Simulation summary

amorphous Ga-Zn oxide (Ga:Zn = 1:2), Zn atom (bonded to 4 O; 3.50 Å from the defect) at an O vacancy (charge +2; the missing O was bonded to 1 Ga and 3 Zn; nearest metals Zn at 2.1 Å, Ga at 2.3 Å, Zn at 2.5 Å, Zn at 2.7 Å and Zn at 2.9 Å) by HSE06 on r²SCAN geometries (remark: such values missed their lab check; a learned potential made the glass; includes a lasting rearrangement of the glass) => C_Q(⁶⁷Zn) 17.0 MHz
amorphous gallium zinc oxide with an atomic Ga:Zn ratio of 1:1, Zn atom (bonded to 4 O; 3.52 Å from the defect) at interstitial H (charge +1; as a hydroxyl; nearest metals Ga at 2.4 Å, Zn at 2.4 Å, Ga at 3.0 Å, Zn at 3.1 Å and Zn at 3.5 Å) by LAK on r²SCAN geometries (remark: such values missed their lab check; a learned potential made the glass) => C_Q(⁶⁷Zn) -26.8 MHz
amorphous indium zinc oxide with an atomic In:Zn ratio of 1:3, Zn atom (bonded to 4 O at 1.92 to 2.00 Å), defect-free, quenched sample 6 by r²SCAN with semicore states (remark: such values missed their lab check; a learned potential made the glass) => C_Q(⁶⁷Zn) -16.6 MHz
a-InGaZnO4 cooled at a rate of 3 × 10¹² K/s, Zn atom (bonded to 4 O; 2.67 Å from the defect) at an O vacancy with one H 4.4 Å away (charge +1; as H on metal; the missing O was bonded to 2 Ga and 1 Zn; the metals nearest to the vacant site are Ga at 1.8 Å, Ga at 2.0 Å, Zn at 2.7 Å, Zn at 2.9 Å and Zn at 3.2 Å) by LAK on r²SCAN geometries (remark: such values missed their lab check; a learned potential made the glass) => C_Q(⁶⁷Zn) 31.6 MHz